First-principles data

Pd3Se4 [P-1, #2] by HSE06 → mean density of states in a window of roughly ±0.4 eV centred on EF 0.369 states/eV per atom
InAl3BAs5 [R3m, #160] by r2SCAN → formation energy -0.30 eV per atom
(110)-oriented RuFeP4 surface [P2/m, #10], 9.7 Å film by PBEsol → work function 4.99 eV
PtSSe [Cm, #8], ultrathin sheet, 2 layers by HSE06+D3 → mean nearest-neighbor separation 2.416 Å, thickness between the outermost atoms 7.788 Å, average interlayer spacing 5.197 Å
AuGaTe2 [Ibam, #72] by PET-OMAD-S+D3(BJ) (machine-learned potential) (remark: doubtful: it relaxed to a cell whose proportions differ from the given one's by over 8%) → formation energy -0.11 eV per atom
CaCu6O8 [Fm-3m], Li substituting for Cu, 1 in 24 by r2SCAN (remark: doubtful: a missing or small moment may come from starting with too little spin, or none) → mean density of states in a window of roughly ±0.4 eV centred on EF 0.428 states/eV per atom
(100)-oriented Ba2CdAsBi surface [Cmc21, #36], 9.4 Å film by PET-MAD-S 1.6+D3(BJ) (machine-learned potential) → surface formation energy 0.78 J/m2
Pt6ZnSb [P4/mmm, #123], neutral V_Pt defect (next to 8 Pt and 4 Zn), 32-atom cell by SOGGA → mean density of states in a window of roughly ±0.4 eV centred on EF 0.523 states/eV per atom
BaAu6Si8 [R-3, #148] by optB88-vdW → mean density of states in a window of roughly ±0.4 eV centred on EF 0.361 states/eV per atom
akimotoite (magnesium metasilicate) [R-3, #148], Fe_Si defect, 12.5% Fe by r²SCAN+rVV10 (remark: doubtful: the run may have ended in a false, metastable or unconverged electronic or spin state) → net spin magnetic moment per cell 4 μ_B, maximum atom-resolved spin moment 3.357 μ_B
Ta3Mo5 [Im-3m, #229] by PBEsol → formation energy -0.16 eV per atom
(10-10)-oriented U4ReOsAl6 surface [P-3m1, #164], 4.5 Å film by PBEsol → work function 3.69 eV
Sn2Ge3SSe4 [Cm], Al substituting for Sn (next to 6 Se), 1 in 6 by HSE06 (remark: doubtful: it includes the strain energy of another functional's geometry) → substitution energy E_sub -0.06 eV
Cs2PbO2 [P-1, #2] by HSE06 → computed bandgap energy 2.69 eV
Ca2Cu4ZnGe3 [P-4m2, #115], Ga_Zn defect, 1 in 4 by r2SCAN → unit cell dimension a 4.101 Å, c-axis length 10.16 Å, ⟨d⟩ from the doped site to its 4 NNs 2.443 Å, volumetric strain based on volume per atom 0.111 %
ScAgGa, (100) surface slab, about 9 Å thick ({11-20} on the underlying hexagonal axes), with Mg for the outermost Ag by PBEsol → mean density of states in a window of roughly ±0.2 eV centred on EF 0.904 states/eV per atom
Pb2Cd2SnSe5 [C2/m], neutral Cd vacancy, 30-atom cell by HSE06 → computed energy separation between the highest filled and lowest empty states 0.323 eV
Zr2RhPt3Si4 [P-4m2, #115], neutral V_Si defect (site 1 of 3), 40-atom cell by HSE12s → mean density of states in a window of roughly ±0.4 eV centred on EF 0.254 states/eV per atom
(11-20)-oriented Mg2Zn3S3Te2 surface [R3m, #160], 6.1 Å film by HSE06 → computed lowest direct bandgap 3.144 eV
(110)-oriented MgLa3Y2 surface [P4/mmm, #123], 10.3 Å film by PBEsol → computed bandgap energy 0.00 eV
(100)-oriented LaSc2Ga4 surface [Immm, #71], 6.1 Å film by PBEsol → surface formation energy 1.37 J/m2
Ti6CrMn5 [Cmmm, #65] by PBEsol → atomic volume 12.9 A^3/atom
Mg2VI6 [P-31m], neutral I-on-Mg antisite, 27-atom cell by HSE06+D3(BJ) (remark: doubtful: the moment doesn't fit the electron count, so bands are partly filled on this k-mesh) → computed largest spacing between adjacent energy levels near the Fermi level 2.303 eV, computed energy separation between the highest filled and lowest empty states 0.000 eV, net spin magnetic moment per cell 9 μ_B, maximum atom-resolved spin moment 2.795 μ_B
Ba3ScNb2O9 [P-3m1, #164] by PBEsol → unit cell dimension a 5.780 Å, c-axis length 7.082 Å